Computed values

A Zn atom (bonded to 4 O; 2.99 Å from the defect) at interstitial H (charge +1; as a hydroxyl; nearest metals Zn at 2.3 Å, Ga at 2.4 Å, Ga at 2.8 Å, Zn at 3.0 Å and Zn at 3.1 Å) in amorphous gallium zinc oxide with an atomic Ga:Zn ratio of 1:2 was studied in r²SCAN (remark: such values missed their lab check; a learned potential made the glass; includes a lasting rearrangement of the glass; the sign means little, as η is near 1), where its C_Q(⁶⁷Zn) equals -27.7 MHz and its asymmetry parameter of the nuclear quadrupole interaction equals 0.90.